Computed values

- Si(111), with one CH3 on each top Si atom, recoil ejection of Si from the surface, kick along the outward normal to the Si atom, which has 4 Si-Si bonds to the surface and lies 3.09 Å below the highest atom, 1.15 nm² cell at 0 K, one trajectory after a recoil of 16.5 eV: r²SCAN molecular dynamics kinetic energy of Si along the surface normal at t = 49.76 fs 2.21 eV, kinetic energy of Si along the surface normal at t = 64.76 fs 1.17 eV, kinetic energy of Si along the surface normal at t = 87.26 fs 0.26 eV, kinetic energy of Si along the surface normal at t = 211.76 fs 0.26 eV, kinetic energy of Si along the surface normal at t = 247.76 fs 0.25 eV